Computed values

Task: estimate the optB88-vdW//rev-vdW-DF2 result for the splitting of surface-bound SiF into adsorbed fluorine and silicon atoms on Rh(100) (remark: not checked against measurements).
Answer: energy of reaction with all species adsorbed separately 1.41 eV

Q: What does PBE0-D3(BJ)/SMD//B3LYP-D4 with 12 explicit outer waters give for aqueous [WOCl(OH)3(H2O)]⁻ + e⁻ = [WCl(OH)5]²⁻ (remark: the method's mean absolute error on like measurements is 0.19 V)?
A: The E° vs SHE is -1.32 V.

Q: What does HSE06 hybrid DFT give for interstitial H near the a-ZrO2/a-Al2O3 interface (1.4 Å into the amorphous Al2O3 from interface 2, bonded to 1 O at charge +1, bonded to 1 Zr at charge -1) (remark: one site in one model; its depth differs with its charge)?
A: The spin-only total magnetic moment of the supercell, charge state +1 is 0.00 μ_B, the H–O bond length, the shortest bond of the H atom, in charge state +1 is 0.978 Å and the net atomic charge on the H atom from IAO population analysis, charge state +1 is 0.39 e.

Q: What does r2SCAN-D4//ωB97X-D3(BJ) give for the gas-phase dissociative electron attachment e⁻ + Zr(NHtBu)(OMe)3 → Zr(NHtBu)(OMe)2 + OCH3⁻ (remark: not checked against measurements)?
A: The 0 K thermochemical limit for the reaction is 3.22 eV.

Q: What does ωB97M-V/SMD//B3LYP-D4 with no outer waters give for the aqueous species Co(C2H8N2)2(H2O)2³⁺ (octahedral, singlet, ligand bound by 4 amine N; ligand, in any protonation state: ethylenediamine)?
A: The highest occupied orbital eigenvalue εH is -11.676 eV, the LUMO energy (may be a diffuse state) is -0.342 eV, the continuum solvation free energy ΔG_solv is -1789.0 kJ mol⁻¹ and the dipole moment (origin at the center of mass) is 3.91 D.

Q: What does r2SCAN meta-GGA give for barium-doped Hf0.5Zr0.5O2 in the polar Pca2_1 phase, Ba on 3.12% of cation sites with compensating V_O on 1.56% of O sites ((001) film at -1% biaxial strain, one quasi-random Zr16Hf15BaO63 cell, uniform polarization reversal through the tetragonal structure) (remark: not checked against measurements)?
A: The polarisation switching barrier is 65.6 meV per formula unit, the relative energy of the reversed state (initial state = 0, dopants not redistributed) is 52.3 meV per formula unit and the ½ΔP on switching, c-axis component is 48.4 μC cm⁻².

Q: What does r2SCAN meta-GGA give for oxygen vacancy (V_O) in the vicinity of the Al2O3/In0.5Ga0.5As(110) interface (4.2 Å into the amorphous Al2O3 from interface 2, the lower (110) face of In0.5Ga0.5As against Al2O3, at a site bonded to 3 Al, Fermi level at the VBM of In0.5Ga0.5As, against O2 molecules) (remark: one site in one model; not checked against measurements)?
A: The E_f (q = +1) is 6.47 eV and the E_f (q = 0) is 6.77 eV.

Task: estimate the PBEsol on rescaled r2SCAN geometries (VASP) result for carbon on a phosphorus site at a coherent twin boundary (CTB) on (111) in BP (#216) (a rotation twin, charge -1, relative to its site in the bulk on the polar fault's lower-energy side) (remark: not checked against measurements; uncertain by about 0.005 eV from the potential step across the fault).
Answer: relative energy of the site with local hexagonal stacking 1.0 Å from the fault midplane on the cation-face side 0.070 eV, relative energy of the site in a cubic-stacked layer 1.6 Å from the fault centre towards the anion-terminated face 0.042 eV and E_site at d = 3.6 Å from the fault center (cation-face side, cubic layer) 0.007 eV

Task: estimate the rev-vdW-DF2 on r2SCAN+rVV10 geometries result for the reaction Y-O + H2 → Y-H + H-O of one molecule with one Y-O bond in Y2O3 in the amorphous state (at the bond with the lowest transition state found) (remark: barely checked against measurements; a learned potential made the glass; probably about 0.2 eV too low, to judge by coupled cluster on molecules; the search is unsure in glasses with a metal; the molecule may have easier ways to react; includes the molecule's move from another atom, where it may react more easily).
Answer: ΔE‡ relative to the molecule's lowest minimum beside the bond 0.11 eV

Q: What does HSE06 on r2SCAN geometries give for an O atom (bonded to 1 In and 2 Zn; 3.32 Å from the defect) at an O vacancy (charge +2; the missing O was bonded to 4 Zn; nearest metals Zn at 2.3 Å, Zn at 2.4 Å, Zn at 2.4 Å, Zn at 3.3 Å and Zn at 3.4 Å) in amorphous InGaZnO4 (remark: such values missed their lab check; a learned potential made the glass; the sign means little, as η is near 1)?
A: The oxygen-17 quadrupolar coupling C_Q is 4.38 MHz.

Task: estimate the rev-vdW-DF2//r2SCAN+rVV10 result for the removal of one surface atom as InI3(g) on initially unpassivated InP(110) with iodine adsorbed to an areal density of 10.9 atoms/nm² (1.47 nm² cell) (remark: not checked against measurements; a rebuilt layer, which a real surface needn't reach; an upper bound).
Answer: lowest removal energy found among the sites, with any ligands supplied by the surface 1.03 eV

Q: What does RPBE ΔSCF on r2SCAN+rVV10 geometries give for an N atom (bonded to 2 C and Zr; N-C 1.45 Å, N-Zr 2.08 Å) of intact adsorbed Zr(NMe2)4 on clean (111) surface of copper (coverage 0.67 per nm²) (remark: its lab check passed, but had no case like this; the hole is probably overscreened in this small cell; a charge-transfer final state, so the main line may lie higher)?
A: The N 1s BE (vs. EF, one-point calibration to experiment) is 397.99 eV.

Q: What does rev-vdW-DF2 give for the band of the Si-Si stretch of SiH2 bonded to Cl and Si (mixed with the motion of the slab's own bonds; one mode per cell) at the reacting site after the step SiH2Cl2(g) → SiH2Cl* + Cl* (at two neighbouring top atoms (bare Si and bare Si)) on otherwise hydrogen-covered silicon (111) face (1.2 nm² cell) (remark: the product may have lower forms; less sure, as it couples to atoms that were held)?
A: The vibrational frequency in the harmonic approximation is 431 cm^-1.

Task: estimate the harmonic transition-state theory on optB88-vdW//rev-vdW-DF2 result for the reaction Hf(NH2)CpCl* + H* → Hf(NH2)(Cp)* + HCl* on Hf/N-terminated HfN(100) (remark: the same calculation in rev-vdW-DF2 missed its lab check on barriers; freeing the products takes more than this barrier; probably too high; only an estimate, as no saddle converged; a reactant or product has no intact minimum).
Answer: log10 of the forward rate constant in site⁻¹ s⁻¹ at 200 °C and unit coverages -16.6, log10 of the forward rate constant in site⁻¹ s⁻¹ at 300 °C and unit coverages -11.2 and log10 of the forward rate constant in site⁻¹ s⁻¹ at 400 °C and unit coverages -7.4

Q: What does PBE0-D3(BJ)//ωB97X-D3(BJ) give for the reactant complex of the gas-phase ligand exchange Ru(CH3)2Cl2 + Al(CH3)3 → Ru(CH3)3Cl + Al(CH3)2Cl (triplet) (remark: not checked against measurements)?
A: The relative enthalpy ΔH at 298 K (isolated reactants taken as zero) is -72.4 kJ mol⁻¹.

Task: estimate the r2SCAN meta-GGA result for an In atom (neighbours O at 2.06, 2.15, 2.21 and 2.27 Å; H at 2.25 Å; nearest metal In at 3.03 Å; 2.02 Å from the defect) with the most spin in its sphere at an O vacancy holding one H (charge 0; as H on metal; the missing O was bonded to 3 In and 1 Zn; nearest metals In at 2.0 Å, In at 2.1 Å, In at 2.4 Å, Zn at 2.5 Å and Zn at 3.5 Å) in amorphous indium gallium zinc oxide with an atomic ratio of In:Ga:Zn = 2:1:1 (remark: not checked against measurements; a learned potential made the glass; it may ionize in a larger cell; this method's Ga and In couplings were 30 to 70% too small in two measured radicals; the isotropic part lacks core polarization; this form is never the stable one in HSE06).
Answer: ¹¹⁵In hyperfine tensor average (Axx + Ayy + Azz)/3 2237 MHz, A_min(¹¹⁵In) (hyperfine principal value of smallest magnitude) 2177 MHz, principal hyperfine parameter Aii of ¹¹⁵In (second largest in magnitude) 2183 MHz and ¹¹⁵In A-tensor principal value (largest by absolute value) 2352 MHz

Task: estimate the LAK on r2SCAN geometries result for AlSb:Zn (F-43m, N_Zn = 2.7×10²⁰ cm⁻³, 1.56% of Al sites) (periodic array of neutral dopants, at the undoped r2SCAN+rVV10 lattice, no spin-orbit coupling) (remark: the same calculation in HSE06 missed its lab check).
Answer: m*h,opt 0.420 mₑ and ωp (unscreened) 0.937 eV

Q: What does ωB97X-D3(BJ) give for the gas-phase ligand-exchange reaction RuHCl3 + AlH3 → RuH2Cl2 + AlH2Cl?
A: The Al–H bond length (reacting bond, second reactant) is 1.59 Å, the MBO of the reacting Al–H bond in reactant 2 is 0.95 and the Hirshfeld atomic charge q(Al) in the second reactant is 0.49 e.

Task: estimate the transition-state theory on ωB97M-V//r2SCAN+rVV10 result for the ligand transfer F* + AlCl(CH3)2 → CH3* + AlFCl(CH3), which hands CH3 to a top Zr atom (originally bonded to 5 F and 3 O; already with 2 CH3 in place of as many F) on fluorinated monoclinic ZrO2(-111), with 18.0 F per nm² (1.33 nm² cell) (remark: r2SCAN+rVV10 missed its lab check on barriers; a higher saddle may lie on the way; a surface atom is also pulled from its site; the barrier may be largely the molecule's release from another site; the products lie above the transition state; the starting surface has a lower form; the surface is metastable, as it has a lower form).
Answer: common logarithm of the reaction frequency per free site in s⁻¹ at 350 °C, gas supplied at 1 Torr -2.6, lg(k/s⁻¹) at 150 °C, reactant already adsorbed -7.0, lg(k/s⁻¹) at 250 °C, reactant already adsorbed -3.3 and lg(k/s⁻¹) at 350 °C, reactant already adsorbed -0.8

Q: What does rev-vdW-DF2 give for an ordered monolayer of the carboxylic acid C11H5F17O2 (R-COOH → RCOO* + ½ H2, R = 1H,1H,2H,2H-perfluorodecyl) on (0001) face of bare cobalt (2.72 molecules per nm², 1 per cell) (remark: this kind of calculation missed its lab check; such tilts were far too large)?
A: The tail-group tilt (from surface normal) is 46 °.

Q: What does CCSD(T)//ωB97X-D3(BJ) give for gaseous B(CH2Ph)Cl2 (name: (benzyl)dichloroborane)?
A: The first vertical ionization energy is 9.07 eV and the adiabatic ionisation energy is 8.79 eV.

Q: What does r2SCAN + T-matrix give for Ag_Si in 3C-SiC (#216) (neutral, 3 unpaired electrons) (remark: not checked against measurements; leaves out scattering by the defect's spin or reorientation)?
A: The lowest resonant phonon-scattering frequency, sharp or broad, from the scattering phase shifts is 3.8 THz.

Q: What does optB88-vdW on rev-vdW-DF2 geometries give for an ordered monolayer of the carboxylic acid C9H18O2 (R-COOH → RCOO* + H*, R = octyl, H* on a surface anion) on bare rutile GeO2(110) (4.2 molecules per nm², 3 per cell) (remark: not checked against measurements; sensitive to the slab's thickness; protons moved, so the layer isn't quite the equation's product)?
A: The reaction energy per molecule relative to the uncoated surface and gas-phase molecules (negative = favorable) is -2.72 eV.

Task: estimate the optB88-vdW//rev-vdW-DF2 result for the reaction PtF6* + Zn* → PtF5* + ZnF* on Pt(111) (remark: this method puts whole depositions too far uphill).
Answer: energy of reaction with all species adsorbed separately -1.43 eV

Q: What does B2GP-PLYP-D3(BJ)//ωB97X-D3(BJ) give for the gas-phase dissociative ionization e⁻ + Cr(CO)5(SMe2) → Cr(CO)5 + Me2S⁺ + 2 e⁻ (remark: not checked against measurements)?
A: The 0 K thermochemical limit for the reaction is 10.28 eV.

Task: estimate the HSE06 hybrid DFT result for a V_O-Y_Zr pair in ZrSiO4 (#141) (charge 0, spin 1/2, about Cs symmetry) (remark: this charge is never the stable one).
Answer: spin population summed over all O atoms 0.32 electrons, spin population summed over all Si atoms 0.55 electrons, spin population summed over all Y atoms 0.06 electrons and spin population summed over all Zr atoms 0.06 electrons

Task: estimate the harmonic transition-state theory on RPBE//rev-vdW-DF2 result for the decomposition of Si3H8* to SiH3SiHSiH3* + H* over silicon-terminated Mo3Si(110) with preadsorbed iodine (5.9 atoms/nm²) (1.35 nm² cell) (remark: an adsorbate has partly split; the layer rearranges into a higher form than its reference, and a lower one may exist).
Answer: lg(k_rev/s⁻¹) at 300 °C, site-normalised, unit coverages 11.6

Task: estimate the DFT-LDA result for Sr/Hf co-substituted wurtzite GaN with cation-site fractions of 8.33% Sr and 8.33% Hf (stress-free, one quasi-random Ga40Sr4Hf4N48 cell) (remark: the same calculation in r2SCAN+rVV10 missed its lab check).
Answer: ion-clamped dielectric constant perpendicular to c 6.16 and high-frequency dielectric constant parallel to the c axis 6.37

Task: estimate the TASK result for C_O point defect close to the interface of amorphous HfO2 on amorphous InGaZn4O7 (6.2 Å into the amorphous InGaZn4O7 from interface 1) (remark: one site in one model; shallow levels aren't counted; includes a wider rearrangement of the stack).
Answer: charge state stable throughout the band gap of amorphous InGaZn4O7 6 e

Task: estimate the RPBE result for the S-on-Co substitutional defect at the Σ9 (221)/[1-10] symmetric tilt GB in CoSi2 (fluorite structure) (one solute atom per 1.27 nm²) (remark: not checked against measurements).
Answer: minimum segregation energy over all sites, relative to a substitutional site in bulk CoSi2 (negative if bound) 0.07 eV

Q: What does r2SCAN meta-GGA give for InSb (F-43m) with Sn on 3.12% of the Sb sites (4.5×10²⁰ cm⁻³) (periodic array of neutral dopants, at the undoped r2SCAN+rVV10 lattice, no spin-orbit coupling) (remark: the same calculation in HSE06 missed its lab check)?
A: The calculated Eg(doped) − Eg(undoped), taken between host-like band edges is -0.023 eV.

Q: What does rev-vdW-DF2 give for MoCp(CO)2(NO) adsorbed on Mo(110) precovered with 6.8 O per nm² (1.75 nm² cell) (remark: this method missed its lab check on clean surfaces; an adsorbed state may be short-lived; it may split as it lands)?
A: The change in adsorbate binding energy from the clean surface (positive = weakened, negative = strengthened) is 0.73 eV.